DFT results

tetragonal Ba3Ge2(100) surface in P43212, 9.4 Å film | DFT-PBE (remark: doubtful: it includes the strain energy of another functional's geometry) | surface energy per unit area 0.5 J/m²
orthorhombic SrPbCuO3(100) surface in Imm2, 3.5 Å film | DFT-PBEsol | surface energy per unit area 0.5 J/m²
trigonal MnVBi2(11-20) surface in P-3m1, 6.3 Å film | DFT-PBE | surface energy per unit area 0.9 J/m²
B4 magnesium selenide(10-10) surface, 18.3 Å film | PBE+D3(BJ) (remark: doubtful: it includes the strain energy of another functional's geometry) | surface energy per unit area 0.6 J/m²
orthorhombic TiNiGeSi(100) surface in Pmn21, 3.8 Å film | MACE-MPA-0 (machine-learned potential) | surface energy per unit area 1.2 J/m²
cubic copper diselenide(001) surface in Pa-3, 12.0 Å film | DFT-PBE (remark: doubtful: it includes the strain energy of another functional's geometry) | surface energy per unit area 0.1 J/m²
rock-salt TiC in Fm-3m, (110) surface, 7.7 Å film | MEAM (force field) | surface energy per unit area 3.9 J/m² [expt.: TiC (Fm-3m): mean surface energy = 1.19 J/m² (polycrystal)]
rhombohedral Co2PdNi(11-20) surface in R-3m, 5.1 Å film | MACE-MPA-0 (machine-learned potential) | surface energy per unit area 2.0 J/m²
monoclinic MgSc2GeO6(010) surface in P21/c, 8.0 Å film | PET-OMAD-S (machine-learned potential) | surface energy per unit area 1.5 J/m²
tetragonal SrRu2As2(100) surface in I4/mmm, 8.3 Å film | DFT (LDA) (remark: doubtful: it includes the strain energy of another functional's geometry) | surface energy per unit area 1.7 J/m²
hexagonal CsLiS(11-20) surface in P63/mmc, 6.4 Å film | DFT-PBEsol | surface energy per unit area 0.4 J/m²
MnCo2 in P-3m1, (0001) surface, 5.9 Å film | DFT-r2SCAN (remark: doubtful: it includes the strain energy of another functional's geometry) | surface energy per unit area 2.4 J/m²
wurtzite lithium chloride(10-10) surface, 13.6 Å film | DFT-PBEsol (remark: doubtful: it includes the strain energy of another functional's geometry) | surface energy per unit area 0.2 J/m²
orthorhombic ferrous sulfide(001) surface in Pnma, 8.4 Å film | MACE-MPA-0 (machine-learned potential) | surface energy per unit area 0.4 J/m²
orthorhombic Mg2ZnO3(010) surface in Immm, 4.2 Å film | DFT-PBEsol | surface energy per unit area 0.9 J/m²
HfTiO4 in I-4m2, (100) surface, 9.7 Å film | DFT (LDA) | surface energy per unit area 1.1 J/m²
orthorhombic PtNiAl2(100) surface in Pmn21, 4.1 Å film | PET-OMat-S (machine-learned potential) | surface energy per unit area 1.6 J/m²
hexagonal Ni2AsBi(11-20) surface in P-6m2, 7.6 Å film | PET-OMat-S (machine-learned potential) | surface energy per unit area 0.7 J/m²
tetragonal indium(001) surface in I4/mmm, 6.8 Å film | DFT-PBEsol | surface energy per unit area 0.5 J/m² [expt.: In (I4/mmm): mean surface energy = 0.6 J/m²]
orthorhombic NbIrGe(001) surface in Pnma, 7.5 Å film | PET-OMAD-S (machine-learned potential) | surface energy per unit area 2.4 J/m²
InAlPAs in R3m, (11-20) surface, 6.1 Å film | PET-OMat-S (machine-learned potential) | surface energy per unit area 0.7 J/m²
orthorhombic PtNiGe2(100) surface in Pmn21, 5.3 Å film | DFT-PBEsol (remark: doubtful: it includes the strain energy of another functional's geometry) | surface energy per unit area 1.6 J/m²
monoclinic Au3CuSn4(100) surface in C2/m, 5.4 Å film | SevenNet-l3i5 (machine-learned potential) | surface energy per unit area 0.6 J/m²
tetragonal zirconium oxysulfide(101) surface in P4/nmm, 9.3 Å film | MACE-MPA-0 (machine-learned potential) | surface energy per unit area 1.1 J/m²
WMoGe2Si2 in C2/m, (100) surface, 12.1 Å film | BLYP (remark: doubtful: it includes the strain energy of another functional's geometry) | surface energy per unit area 1.1 J/m²
tetragonal ZrNi4As2(001) surface in P42/mnm, 5.6 Å film | DFT-PBEsol | surface energy per unit area 1.9 J/m²
AgCoO2 in R-3m, (11-20) surface, 8.5 Å film | DFT-PBE (remark: doubtful: it includes the strain energy of another functional's geometry) | surface energy per unit area 1.3 J/m²
tetragonal TiRuNiGa(110) surface in P4mm, 6.5 Å film | DFT-PBE (remark: doubtful: it includes the strain energy of another functional's geometry) | surface energy per unit area 1.6 J/m²
monoclinic ordered Ge0.5Si0.5O2(010) surface in P21/c, 8.7 Å film | DFT-r2SCAN (remark: doubtful: it includes the strain energy of another functional's geometry) | surface energy per unit area 1.3 J/m²
trigonal Ga2NP(11-20) surface in P3m1, 5.3 Å film | DFT-PBEsol | surface energy per unit area 0.7 J/m²
orthorhombic Y2AlSi2(100) surface in Immm, 4.1 Å film | DFT-PBE (remark: doubtful: it includes the strain energy of another functional's geometry) | surface energy per unit area 1.3 J/m²
trigonal Pt2Al3(10-10) surface in P-3m1, 14.6 Å film | DFT (LDA) (remark: doubtful: it includes the strain energy of another functional's geometry) | surface energy per unit area 2.2 J/m²